First-principles data

Sc3SiS2 [Immm], (001) surface, ending in ScS over ScSi
functional: DFT-r2SCAN
half the trace of the surface stress tensor (tensile positive): 0.5 N/m

Co<sub>4</sub>Ni (101) [I4/m], top layer half a plane of Ni, then Co
functional: DFT-r2SCAN
half the trace of the surface stress tensor (tensile positive): 1.8 N/m

Fe<sub>2</sub>ILa<sub>2</sub> (10-13) [P6<sub>3</sub>/mmc], top layer I, then LaFe
functional: r2SCAN+rVV10
half the trace of the surface stress tensor (tensile positive): 0.4 N/m

Cu2GeS3 [Imm2], (010) surface, ending in CuS over GeS
functional: DFT-r2SCAN
half the trace of the surface stress tensor (tensile positive): -0.4 N/m